BiAl(BO₃)₂ [C2, #5] by HSE06 hybrid DFT -> theoretical lowest direct bandgap 6.03 eV
Tl2Cu2S3 [Pnma] by HSE06 hybrid DFT -> theoretical lowest direct bandgap 0.85 eV, theoretical band-gap energy (incl. SOC) 0.85 eV
ScIn₃S₆ [R3, #146] by r²SCANh -> theoretical lowest direct bandgap 2.62 eV, theoretical band-gap energy (incl. SOC) 2.48 eV, ρ 4.41 g/cm^3, energy relative to the most stable decomposition products 40 meV atom⁻¹
barium tungstate-II by HSE06 hybrid DFT -> theoretical lowest direct bandgap 5.31 eV, ρ 7.00 g/cm^3, energy relative to the most stable decomposition products 53 meV atom⁻¹ [measured: BaWO4 (tetragonal, I41/a): density 6.4 g/cm³]
double perovskite strontium gadolinium tantalate by HSE06 hybrid DFT -> theoretical lowest direct bandgap 5.29 eV
EuIr4In2Ge4 [I-42m] by HSE06 hybrid DFT -> theoretical lowest direct bandgap 0.81 eV
α-LiNbWO₆ by r²SCANh -> theoretical lowest direct bandgap 3.78 eV, theoretical band-gap energy (incl. SOC) 3.70 eV, ρ 6.25 g/cm^3, energy relative to the most stable decomposition products 4 meV atom⁻¹
CdAsP [I2₁2₁2₁, #24] by HSE06 hybrid DFT -> theoretical lowest direct bandgap 1.79 eV